First-principles data

crystal	space group	method	result
cadmium monouranate (CdUO4)	R-3m	DFT-r2SCAN	average Bader volume of Cd 13.9 Å^3; average Bader volume of U 13.6 Å^3; average Bader volume of O 12.0 Å^3
Ti2VNi9	P4/mmm	DFT-r2SCAN	reflectance at 450 nm 69 %; reflectance at 550 nm 65 %; reflectance at 633 nm 67 %; reflectance at 650 nm 67 %
C17H15N3OS	P-1	r²SCAN+rVV10 shifted to the HSE06 gap	real part of the refractive index at 589 nm with the electric field 24° off the a axis 1.60; refractive index at 589 nm for light polarized at 30° to b 2.01; n(589 nm) at 31° from c 2.49
CoRu2O6	Cmmm	r²SCAN+U	elastic modulus c11 416 GPa; elastic modulus c12 26.0 GPa; elastic modulus c13 168 GPa; elastic modulus c22 418 GPa; elastic modulus c23 184 GPa; elastic modulus c33 403 GPa
Ta5Ga3B	P63/mcm	DFT-r2SCAN	reflectance at 450 nm 51 %; reflectance at 550 nm 53 %; reflectance at 633 nm 52 %; reflectance at 650 nm 52 %
Ac2UAs2N2	C2/m	DFT-r2SCAN	density of states effective mass for electrons 1.6 m_0; effective density of states for electrons at room temperature 5e+19 cm⁻³; gap to the next-higher conduction band 0.27 eV; hole effective mass m_h* 1.8 m_0; valence-band density-of-states effective mass 4.9 m_0; effective DOS N_v (T = 300 K) 2.7e+20 cm⁻³
HfNb2C3	P-3m1	DFT-r2SCAN	average Bader volume of Hf 10.8 Å^3; average Bader volume of Nb 11.0 Å^3; average Bader volume of C 12.3 Å^3
tantalum oxydichloride (TaOCl2)	C2/m	r²SCAN+rVV10 shifted to the HSE06 gap	RI (589 nm, ⊥ bc plane) 2.08; RI at 589 nm (along b) 2.37; refractive index n in the crystallographic c direction at λ = 589 nm 2.65
La5As4S	Immm	r²SCAN+rVV10	Bader partial charge averaged over La sites 1.66 e; Bader partial charge averaged over As sites -1.71 e; Bader partial charge averaged over S sites -1.45 e
Bi2CdO2Se2	P42/nmc	DFT-r2SCAN	E_f -0.95 eV/atom
Rb3UNp2Se6	C2/m	r²SCAN+rVV10	atomic volume 32.0 Å³ per atom
NiPdGe2	Pmn2_1	DFT-r2SCAN	magnitude of e²qQ/h at the Pd site 48.7 MHz; highest NQR transition frequency for Pd 13.6 MHz